1. orthorhombic K5Mn2Tl11 [Amm2]: PBE maximum atom-resolved spin moment 3.890 Bohr magnetons